First-principles data

crystal & space group & functional & result & expt. \\
\hline
Ni₄MnO₅ & R3̄m, No. 166 & r2SCAN+U & density ρ 6.48 g cm⁻³; energy above the lowest-energy combination of other phases 7 meV atom⁻¹ & - \\
LiGeBO₄ & I4̄, No. 82 & PBEsol & density ρ 3.65 g cm⁻³ & - \\
CuHf2PS6 & R3 & r2SCAN+rVV10 & density ρ 5.16 g cm⁻³; atomisation energy per atom 5.05 eV/atom & - \\
ordered Cs₀.₅Rb₀.₅F & R3̄m, No. 166 & r2SCAN & density ρ 4.31 g cm⁻³; energy above the lowest-energy combination of other phases 6 meV atom⁻¹; atomisation energy per atom 3.65 eV/atom & - \\
Sc₆ZnGa & P6̄m2, No. 187 & r2SCAN & density ρ 3.97 g cm⁻³; energy above the lowest-energy combination of other phases 47 meV atom⁻¹; atomisation energy per atom 3.82 eV/atom; total DOS at the Fermi energy 0.83 per eV per atom & - \\
LaOsAs₂ & Pmma, No. 51 & r2SCAN & density ρ 9.13 g cm⁻³; energy above the lowest-energy combination of other phases 229 meV atom⁻¹; atomisation energy per atom 5.24 eV/atom; total DOS at the Fermi energy 0.51 per eV per atom & - \\
NaTiSi₂O₆ & C2/c, No. 15 & r2SCAN & density ρ 3.38 g cm⁻³; energy above the lowest-energy combination of other phases -15 meV atom⁻¹; atomisation energy per atom 6.17 eV/atom & - \\
BaFe₂Se₄ & I4̄, No. 82 & r2SCAN+rVV10 & density ρ 4.62 g cm⁻³; atomisation energy per atom 4.18 eV/atom & - \\
Cs₂Li₂TiTe₄ & P4₂/mcm, No. 132 & PBE & density ρ 4.08 g cm⁻³; energy above the lowest-energy combination of other phases -31 meV atom⁻¹; atomisation energy per atom 3.20 eV/atom & - \\
Na3InS3 & C2/c & r2SCAN+rVV10 & density ρ 2.70 g cm⁻³; energy above the lowest-energy combination of other phases 17 meV atom⁻¹; atomisation energy per atom 3.36 eV/atom & - \\
AuGa & P63/mmc & r2SCAN & density ρ 11.84 g cm⁻³; energy above the lowest-energy combination of other phases 27 meV atom⁻¹; atomisation energy per atom 3.32 eV/atom; total DOS at the Fermi energy 0.33 per eV per atom & - \\
HfZrCl6 & P31m & r2SCAN+rVV10 & density ρ 3.84 g cm⁻³; energy above the lowest-energy combination of other phases 50 meV atom⁻¹; atomisation energy per atom 4.64 eV/atom & - \\
MnBO₃ & R3̄, No. 148 & r2SCAN+U & density ρ 4.12 g cm⁻³; energy above the lowest-energy combination of other phases 14 meV atom⁻¹ & - \\
Rb2NaMoF6 & Fm-3m & PBEsol & density ρ 4.22 g cm⁻³ & density = 4.13 g/cm³ (elpasolite, powder) \\
β-FeB & Pnma & r2SCAN & density ρ 6.79 g cm⁻³; total DOS at the Fermi energy 0.53 per eV per atom & density = 6.7 g/cm³ (orthorhombic) \\
RbCrCl₃ & Imma, No. 74 & r2SCAN+U+rVV10 & density ρ 2.66 g cm⁻³; energy above the lowest-energy combination of other phases 66 meV atom⁻¹ & - \\